Simulation summary

1. monoclinic ordered Hg0.375Zn0.625S in Pm, neutral sulfur vacancy (site 2 of 8), 32-atom cell, chemical potentials of the pure elements: DFT-r2SCAN E_form 1.23 eV
2. cubic Cu1 Ir1 Sc2 in Fm-3m, neutral copper vacancy, 32-atom cell, chemical potentials of the pure elements: vdW-DF3-opt2 (remark: doubtful: it includes the strain energy of another functional's geometry) E_form 0.64 eV
3. rhombohedral Ba2 I6 K1 Tl1 in R3, neutral barium vacancy (site 2 of 2), 30-atom cell, chemical potentials of the pure elements: DFT-PBEsol E_form 6.10 eV
4. BiSb2Te3 in P-3m1, neutral Te vacancy (next to 3 Sb), 48-atom cell, from the pure elements: r²SCAN+D4 (remark: doubtful: it includes the strain energy of another functional's geometry) E_form 1.83 eV
5. tetragonal Au2 Pd9 Pt1 in P4/mmm, neutral palladium vacancy (site 3 of 4), 24-atom cell, chemical potentials of the pure elements: TM (remark: doubtful: it includes the strain energy of another functional's geometry) E_form 1.57 eV
6. triclinic ordered PbS0.5Te0.5 in P-1, neutral lead vacancy (next to 3 S and 3 Te), 32-atom cell, chemical potentials of the pure elements: mBEEF (remark: doubtful: it includes the strain energy of another functional's geometry) E_form 1.65 eV
7. Nb3Mo3CN5 in P3m1, neutral Nb vacancy (site 3 of 3), 48-atom cell, from the pure elements: MS-B86bl (remark: doubtful: it includes the strain energy of another functional's geometry) E_form 0.99 eV
8. monoclinic Al2 B3 N6 Sc1 in Cm, neutral boron self-interstitial, 36-atom cell, chemical potentials of the pure elements: DFT-PBEsol (remark: doubtful: a reported test of magnetic order or of stability may not show what is said of it) E_form 0.71 eV